DFT results

the wet-etch step in which H3PO4(aq) cleaves the Ga-O bond of Ga(OH)2(H2O)-OIn(OH)2(H2O) (a cluster standing in for IGZO, ITO or another oxide of In, Ga, Zn or Sn) (3 additional explicit water molecules, 1 M etchant, pathway in which the metal first binds the incoming group) was studied in ωB97M-V/C-PCM//B3LYP-D4 (remark: this method missed its lab check; includes the metal's uptake of water; the metal may hold too few waters; forms with a further bridge, which can be much lower, were left out), where its Gibbs energy of the reactant complex relative to the separated reactants (25 °C) equals -63.7 kJ/mol, its Gibbs energy of the first transition state relative to the separated reactants (Ga-O forms and H transfer, 25 °C) equals -49.0 kJ/mol, its Gibbs energy of the intermediate relative to the separated reactants (with the bond whole and a new group other than water on the metal, 25 °C) equals -79.2 kJ/mol, its Gibbs energy of the second transition state relative to the separated reactants (Ga-O breaks, 25 °C) equals -43.2 kJ/mol and its Gibbs energy of the product complex relative to the separated reactants (25 °C) equals -58.8 kJ/mol.

Within ωB97M-V/C-PCM//B3LYP-D4, OH⁻-induced splitting of the B–O bond in the borosilicate glass model BF2-OSi(OH)3 under aqueous conditions (with 3 extra explicit water molecules and 1 M etchant, via an associative route) (remark: this method missed its lab check) is found to have a Gibbs energy of the reactant complex relative to the separated reactants (25 °C) of -30.1 kJ/mol, a Gibbs energy of the intermediate relative to the separated reactants (adduct, 25 °C) of -122.6 kJ/mol and a Gibbs energy of the product complex relative to the separated reactants (25 °C) of -117.4 kJ/mol.